Simulation summary

BLYP run on TiNb2Ge6 [No. 21], neutral Nb vacancy (V_Nb), supercell size: 36 atoms finished: DOS within ~0.4 eV of EF = 0.388 states/eV per atom